{"compound": "Ba2Au6Tl5Pb", "space_group": "Pm", "method": "AM05", "electronic DOS in a window of about ±0.4 eV centered on the Fermi energy [states/eV per atom]": 0.366}
{"compound": "NbVInC", "space_group": "P-3m1", "method": "DFT (LDA)", "electronic DOS in a window of about ±0.2 eV centered on the Fermi energy [states/eV per atom]": 0.656}
{"compound": "Ru4CuGa5", "space_group": "No. 123", "method": "r2SCAN+SOC", "average volume per atom [A^3/atom]": 13.4}
{"compound": "FeAlGe", "space_group": "I4mm", "method": "SevenNet-0 (machine-learned potential)", "frequency of the lowest Γ-point optical mode (negative values denote imaginary frequencies) [cm-1]": 137.9}
{"compound": "Ti4MoWSe2Te10", "space_group": "No. 8", "system": "under uniaxial strain of -2% in the [010] direction", "method": "DFT-HSE06", "electronic DOS in a window of about ±0.4 eV centered on the Fermi energy [states/eV per atom]": 0.488}
{"compound": "AgCuBi2O2Se2", "space_group": "No. 115", "method": "LAK", "electron band mass [mₑ]": 0.22}
{"compound": "TiPd2Al", "space_group": "No. 194", "method": "DFT-r2SCAN", "calculated density [g/cm^3]": 7.554, "mean nearest-neighbor separation [Å]": 2.593, "lattice constant a [Å]": 4.207, "cell parameter along the c axis [Å]": 8.253, "mean distance d_avg of the 8 nearest atoms from the Ti site [Å]": 2.778}
{"compound": "Sc3HfN4", "space_group": "No. 65", "system": "under uniaxial strain of -2% in the [001] direction", "method": "DFT-PBEsol", "average volume per atom [A^3/atom]": 11.0}
{"compound": "Ca5Au4Mg", "space_group": "P4/mmm", "method": "SOGGA", "electronic DOS in a window of about ±0.2 eV centered on the Fermi energy [states/eV per atom]": 0.650}
{"compound": "TaNbWMo", "space_group": "F-43m", "method": "DFT-r2SCAN", "electronic DOS in a window of about ±0.2 eV centered on the Fermi energy [states/eV per atom]": 0.652, "average Fermi velocity [10⁵ m/s]": 7.301}
{"compound": "Ga3AlN2As2", "space_group": "No. 156", "system": "constrained to the In3AlN2As2 lattice", "method": "DFT-r2SCAN", "mean nearest-neighbor separation [Å]": 2.213}
{"compound": "SbSe2", "space_group": "C2/m", "system": "+1% biaxial strain in the (001) plane", "method": "r2SCAN+D3(BJ)", "remark": "doubtful", "electron band mass [mₑ]": 0.24}
{"compound": "Sr2BiI", "space_group": "No. 166", "method": "DFT (LDA)", "compression modulus [GPa]": 28}
{"compound": "LiOsBi2O6", "space_group": "No. 146", "method": "SevenNet-0 (machine-learned potential)", "elastic stiffness constant C44 [GPa]": 23.44, "Poisson's ratio (Voigt–Reuss–Hill average)": 0.301, "longitudinal sound velocity vl (polycrystalline) [km s⁻¹]": 3.079, "aggregate shear-wave velocity VS [km s⁻¹]": 1.643, "elastic-constant Debye temperature TD [K]": 231.1}
{"compound": "La2SnI2", "space_group": "No. 166", "method": "optPBE-vdW", "electron band mass [mₑ]": 0.44}
{"compound": "Hf2Ti2In", "space_group": "No. 47", "system": "+1% isotropic strain within the (001) plane", "method": "DFT-r2SCAN", "remark": "doubtful", "elastic strain energy [meV atom⁻¹]": 1.761}
{"compound": "Ba3In4O9", "space_group": "R32", "method": "WC", "remark": "doubtful: it includes the strain energy of another functional's geometry", "ΔEf [eV atom⁻¹]": -2.12}
{"compound": "Mg5S3Te2", "space_group": "No. 71", "method": "DFT-PBEsol", "compression modulus [GPa]": 63}
{"compound": "FrAg2CuSe2", "space_group": "No. 12", "method": "DFT-HSE06", "ΔEf [eV atom⁻¹]": -0.58}
{"compound": "Y2CoNi4Si3", "space_group": "No. 115", "system": "under uniaxial strain of -2% in the [100] direction", "method": "DFT-PBEsol", "average volume per atom [A^3/atom]": 14.3}
{"compound": "distrontium iridium tetroxide", "space_group": "No. 123", "method": "DFT-HSE06", "magnetization M [μB/atom]": 0.00, "observed": "Sr2IrO4 (I41/acd): saturation moment per atom 0.02 μB (weak ferromagnetic net moment from canted spins)"}
{"compound": "C12H8N2O4", "space_group": "P-1", "method": "r2SCAN+D3(BJ)-ATM", "ΔEf [eV atom⁻¹]": -0.36}
{"compound": "PbCd2Se3", "space_group": "No. 156", "method": "DFT-HSE06", "average volume per atom [A^3/atom]": 32.2}
{"compound": "CdPb3SSe3", "space_group": "No. 44", "system": "Imm2 site ordering, fraction of unlike pairs = 50%", "method": "DFT-r2SCAN", "calculated density [g/cm^3]": 7.426, "mean nearest-neighbor separation [Å]": 2.853, "lattice constant a [Å]": 8.520, "b [Å]": 12.09, "cell parameter along the c axis [Å]": 8.709}
{"compound": "TaW5Mo4", "space_group": "No. 123", "system": "-1.5% isotropic strain within the (001) plane", "method": "DFT-PBEsol", "computed bandgap [eV]": 0.00}
{"compound": "Ge2Bi2Te5", "system": "2D slab", "method": "GW (G₀W₀@r2SCAN)", "computed lowest direct band-gap energy E_dir [eV]": 1.178}
{"compound": "Sc4Sb2PS", "space_group": "No. 123", "method": "DFT-r2SCAN", "average volume per atom [A^3/atom]": 22.0}
{"compound": "Pb5S2Se2Te", "space_group": "No. 12", "system": "under uniaxial strain of -2.25% in the [010] direction", "method": "DFT-PBEsol", "average volume per atom [A^3/atom]": 27.8}
{"compound": "Ti5Rh", "space_group": "No. 12", "method": "DFT-r2SCAN", "lattice constant a [Å]": 10.08, "b [Å]": 3.072, "cell parameter along the c axis [Å]": 6.675, "calculated density [g/cm^3]": 5.839, "mean nearest-neighbor separation [Å]": 2.678, "conventional unit-cell parameter β [°]": 109.7}
{"compound": "InAl2As3", "space_group": "No. 9", "method": "MACE-MPA-0+D3(BJ) (machine-learned potential)", "modulus of rigidity (Hill average) [GPa]": 28.80, "Young's modulus E in the Hill approximation [GPa]": 76.78, "Poisson's ratio (Voigt–Reuss–Hill average)": 0.333, "empirically estimated Vickers hardness [GPa]": 4.348, "longitudinal sound velocity vl (polycrystalline) [km s⁻¹]": 5.082, "aggregate shear-wave velocity VS [km s⁻¹]": 2.542}
{"compound": "Nb2Ga3", "space_group": "No. 63", "method": "DFT-r2SCAN", "computed bandgap [eV]": 0.00}
{"compound": "RhCo2Ir2Al5", "space_group": "No. 123", "system": "constrained to the RhCo2Ni2Al5 lattice", "method": "optB88-vdW", "electronic DOS in a window of about ±0.2 eV centered on the Fermi energy [states/eV per atom]": 0.282, "spin polarization near the Fermi level [%]": 8.99, "largest on-site spin moment [Bohr magnetons]": 0.264}